Computed values

Compound; Space group; Functional; Remark; Result
YAsO; Imm2; r2SCAN meta-GGA; -; "mean atoms-in-molecules (AIM) basin volume for Y 13.7 Å^3; mean atoms-in-molecules (AIM) basin volume for As 26.8 Å^3; mean atoms-in-molecules (AIM) basin volume for O 14.9 Å^3"
MnPd3Pt2; Cmmm; r2SCAN meta-GGA; -; "size of the spin moment per manganese atom with spin-orbit interaction included 4.12 μ_B; size of the spin moment per palladium atom with spin-orbit interaction included 0.15 μ_B"
Ba3SiO; Pm-3m; r²SCAN+rVV10; -; "absorptive part of the interband relative permittivity at 0.5 eV 15; absorptive part of the interband relative permittivity at 0.75 eV 13; absorptive part of the interband relative permittivity at 1 eV 11; absorptive part of the interband relative permittivity at 1.25 eV 10; absorptive part of the interband relative permittivity at 1.5 eV 11; absorptive part of the interband relative permittivity at 2 eV 13"
MgZr2N3; Pnma; r2SCAN meta-GGA; -; "Zr 4d partial density of states at the Fermi level per eV per Zr atom 0.37; N 2p partial density of states at the Fermi level per eV per N atom 0.067"
La6SbSe3S2; C2/m; r²SCAN+rVV10; -; "La 5d partial density of states at the Fermi level per eV per La atom 0.76; La 4f partial density of states at the Fermi level per eV per La atom 0.18; Sb 5s partial density of states at the Fermi level per eV per Sb atom 0.002; Sb 5p partial density of states at the Fermi level per eV per Sb atom 0.10; Se 4p partial density of states at the Fermi level per eV per Se atom 0.064; S 3p partial density of states at the Fermi level per eV per S atom 0.054"
ZnSnSbP; Cc; r²SCAN+rVV10; -; bulk modulus K 61 GPa
LaIrPt; Imma; r2SCAN meta-GGA; -; "shear modulus G 66.2 GPa; Young's modulus 176 GPa; negative ratio of transverse to axial strain 0.33; ρ_calc 15 g/cm3; bulk modulus of elasticity 173 GPa; universal anisotropy 0.18"
ZnMnO2; Pna21; r²SCAN+U shifted to the HSE06 gap; -; "calculated energy difference ΔE (absorption onset minus band gap) 0.08 eV; energy at which direct absorption first reaches 10 per micrometre 4.60 eV; linear absorption coefficient (direct transitions, 589 nm) 0.00 per μm; ideal solar conversion efficiency of a 0.5 micron thick PV cell without phonon-assisted absorption 16.1 %"
KMgUBr6; P-31c; HSE06 hybrid DFT; -; maximum absolute site-projected moment within U spheres 2.79 μ_B
TiV2Ir; P42/mmc; r2SCAN meta-GGA; -; "mean net atomic charge of Ti from Bader analysis 1.14 e; mean net atomic charge of V from Bader analysis 0.71 e; mean net atomic charge of Ir from Bader analysis -2.57 e"
pyrochlore europium stannate; -; r2SCAN meta-GGA; -; "effective density of states at the valence band edge at 300 K 1.8e+21 cm⁻³; separation of the two highest valence bands in the VBM spin channel 0.00 eV; energy distance to the opposite-spin VBM 0.38 eV"
RbAcSeS; R3m; r²SCAN+rVV10; -; "n-type DOS effective mass 1.7 m_e; effective density of states in the conduction band at 300 K 5.3e+19 cm⁻³; energy offset of the second conduction band from the first 1.90 eV; hole effective mass m_h* 2.3 m_e; density-of-states mass m_d* for holes 6.1 m_e; effective density of states at the valence band edge at 300 K 3.8e+20 cm⁻³"
BaPtCuAl; R3m; r2SCAN meta-GGA; -; "absorptive part of the interband relative permittivity at 0.5 eV 38; absorptive part of the interband relative permittivity at 0.75 eV 23; absorptive part of the interband relative permittivity at 1 eV 21; absorptive part of the interband relative permittivity at 1.25 eV 17; absorptive part of the interband relative permittivity at 1.5 eV 13; absorptive part of the interband relative permittivity at 2 eV 8.8"
YCu2B2C; I4/mmm; r2SCAN meta-GGA; -; "mean net atomic charge of Y from Bader analysis 1.87 e; mean net atomic charge of Cu from Bader analysis 0.00 e; mean net atomic charge of B from Bader analysis 0.41 e; mean net atomic charge of C from Bader analysis -2.68 e"
K3Mn2Br3Cl4; Immm; r²SCAN+U+rVV10 shifted to the HSE06 gap; -; "energy at which direct absorption first reaches 1 per micrometre 5.13 eV; calculated energy difference ΔE (absorption onset minus band gap) 0.20 eV; energy at which direct absorption first reaches 10 per micrometre 5.31 eV; linear absorption coefficient (direct transitions, 589 nm) 0.00 per μm; ideal solar conversion efficiency of a 0.5 micron thick PV cell without phonon-assisted absorption 0.0 %"
TlBeCrS3; Cmcm; r2SCAN meta-GGA; -; "n-type DOS effective mass 3.9 m_e; effective density of states in the conduction band at 300 K 1.9e+20 cm⁻³; spacing of the two lowest conduction bands in the spin channel of the CBM 0.00 eV; hole effective mass m_h* 0.62 m_e; density-of-states mass m_d* for holes 0.70 m_e; effective density of states at the valence band edge at 300 K 1.5e+19 cm⁻³"
Ba6RhP2I3; C2/m; r²SCAN+rVV10; -; energy offset between the first and second valence bands 0.01 eV
RbPuSnCl6; P312; r²SCAN+rVV10; -; "n-type DOS effective mass 24 m_e; effective density of states in the conduction band at 300 K 2.9e+21 cm⁻³; spacing of the two lowest conduction bands in the spin channel of the CBM 0.00 eV; energy separation to the opposite-spin conduction band minimum 1.64 eV; density-of-states mass m_d* for holes 23 m_e; effective density of states at the valence band edge at 300 K 2.7e+21 cm⁻³"
C2O3F6; P-1; r²SCAN+rVV10 shifted to the HSE06 gap; -; "n at 589 nm along the indicatrix axis 53° from the crystallographic c axis 1.37; n at 589 nm along the indicatrix axis 38° from the crystallographic c axis 1.40; refractive index n at 42° from [100] (λ = 589 nm) 1.50"
calcium tungstate; P2/c; r2SCAN meta-GGA; -; "C11 188 GPa; C12 43.5 GPa; C13 97.3 GPa; C22 102 GPa; C23 65.0 GPa; C33 236 GPa"
C19H18N2O; Cc; r²SCAN+rVV10 shifted to the HSE06 gap; -; "static index of refraction (electronic only) 1.87; electronic dielectric constant 3.50; refractive index at 589 nm 1.97; long-wavelength refractive-index anisotropy 0.343; birefringence Δn at 589 nm 0.415; Abbe's number 9.7"
MnFeAl2; P4/mmm; r2SCAN meta-GGA; -; volume 13.4 Å³ per atom
CaAgInF6; P42nm; r2SCAN meta-GGA; -; "first-order pressure coefficient of the electronic gap -42.4 meV/GPa; calculated volume deformation potential of the band gap a_V 2.89 eV; calculated slope of the minimum direct gap vs. ln(V/V_0) 2.64 eV; bulk modulus of elasticity 68.2 GPa"
YSc2IrO8; Cmmm; r2SCAN meta-GGA; -; calculated E_g 0.00 eV
NiPNO5; Pmn21; r²SCAN+U+rVV10; -; "mean atoms-in-molecules (AIM) basin volume for Ni 11.5 Å^3; mean atoms-in-molecules (AIM) basin volume for P 2.8 Å^3; mean atoms-in-molecules (AIM) basin volume for N 10.7 Å^3; mean atoms-in-molecules (AIM) basin volume for O 15.6 Å^3"
La4N2Se2S; C2/m; r2SCAN meta-GGA; -; "n-type DOS effective mass 1.9 m_e; effective density of states in the conduction band at 300 K 6.5e+19 cm⁻³; energy offset of the second conduction band from the first 1.11 eV; hole effective mass m_h* 0.79 m_e; density-of-states mass m_d* for holes 0.95 m_e; effective density of states at the valence band edge at 300 K 2.3e+19 cm⁻³"
Rb4GeSiO6; Cm; r2SCAN meta-GGA; -; effective hole mass along a direction 12° from the a axis 34 m_e
MoRh2Pt; Amm2; r2SCAN meta-GGA; -; bulk modulus K 292 GPa
C14H16Ag2F6N6O8S2; C2/m; r²SCAN+rVV10; -; energy offset between the first and second valence bands 0.02 eV
Ba2AgZn; P4/mmm; r2SCAN meta-GGA; metallic, and in good metals electrons carry most of the heat; "bulk-to-shear modulus ratio 1.80; longitudinal wave speed c_L 2.77 km s⁻¹; transverse sound velocity 1.56 km s⁻¹; average sound speed v_avg 1.74 km s⁻¹; Debye temperature θ_D 160 K; minimum lattice thermal conductivity 0.31 W/(m·K)"
Mg6Ga8Al; R-3; r2SCAN meta-GGA; -; "mean net atomic charge of Mg from Bader analysis 1.52 e; mean net atomic charge of Ga from Bader analysis -1.05 e; mean net atomic charge of Al from Bader analysis -0.71 e"
KTlPdBr6; C2; HSE06 hybrid DFT; -; calculated E_g 2.06 eV